Calculated properties

According to rev-vdW-DF2, the band of the O-H stretch of weakly hydrogen-bonded OH bonded to Si (the lower in wavenumber of 2 such; one mode per cell) at the reacting site before the step O-SiMe3* + SiCl4 → O-SiCl3* + SiMe3Cl (earlier: SiMe3(NMe2) binds at O-H and loses NMe2 as HNMe2) on low-cristobalite SiO$_2$(101) (single-silanol coverage: 4.9 nm⁻²) (1.6 nm² surface cell) (remark: not checked against measurements) has an IR intensity per cell from the dynamic dipole normal to the surface of 13 km/mol.